| formula | space group | system | method | remark | volume [Å³ per atom] |
|---|---|---|---|---|---|
| InGa2Al3P6 | P-4m2, #115 | pressurized to 1.5 GPa | PET-OMAD-S (machine-learned potential) | - | 20.7 |
| Mg2SSe | P-4m2 | +2.4% uniaxial strain along [001] | DFT (r2SCAN) | - | 24.4 |
| RbMgP | P4/nmm, #129 | - | BLYP | - | 29.3 |
| Sc2InN3 | C2/c, #15 | - | DFT (PBEsol) | - | 11.6 |
| Mg4P6As12S | I-43m, #217 | - | DFT (r2SCAN) | - | 26.0 |
| ordered Bi2Te0.5Se2.5 | Cm, #8 | - | GFN1-xTB (tight binding) | - | 26.5 |
| HfZr2S4Se2 | P-3m1 | - | PET-OMat-S+D3(BJ) (machine-learned potential) | - | 22.6 |
| Ni2AuAg | Fm-3m, #225 | - | MACE-MPA-0 (machine-learned potential) | - | 14.5 |
| Mg4Pt3AuGa2 | C2 | +2% biaxial strain in the (001) plane | HSE12s | - | 18.2 |
| BaSrCdBr6 | Imm2, #44 | - | r2SCAN+SOC | - | 33.6 |
| BeO2 | Pa-3 | - | r2SCAN+D3(BJ)-ATM | - | 6.5 |
| ordered Zr0.5Ti0.5Zn2 | Pmmm, #47 | - | SevenNet-l3i5 (machine-learned potential) | - | 16.4 |
| NiCuAl | Cmcm, #63 | (010) plane strained biaxially by +2.4% | DFT (r2SCAN) | - | 12.0 |
| ordered GaP0.5Sb0.5 | C2/m, #12 | - | BEEF-vdW | - | 21.2 |
| RbHS | P21/m | - | DFT (LDA) | - | 23.5 |
| zinc-blende MgSe | F-43m, #216 | (111) plane strained biaxially by +1.5% | DFT (PBEsol) | - | 26.6 |
| BaIr2Sb2 | I4/mmm, #139 | - | DFT (LDA) | - | 23.6 |
| KCuInGaTe4 | I-4, #82 | - | hybrid DFT (HSE06) | doubtful: it relaxed to a cell whose proportions differ from the given one's by over 8% | 34.5 |
| Ag2GeSe2Te | Imm2 | - | DFT (PBEsol) | - | 26.7 |
| Ti3S3Se2Te | R3, #146 | pressurized to 0.5 GPa | r2SCAN+D3(BJ) | - | 21.2 |
| GaAl2N3 | P4/nmm | at 20 GPa | DFT (r2SCAN) | - | 8.1 |
| Ba3SiO | Imma, #74 | - | DFT (PBEsol) | - | 29.5 |
| Ge2Si5C | Amm2, #38 | - | PET-MAD-S 1.6 (machine-learned potential) | - | 18.1 |
| Rb2K3AgO2Te | Pmm2, #25 | - | MACE-MPA-0 (machine-learned potential) | - | 32.5 |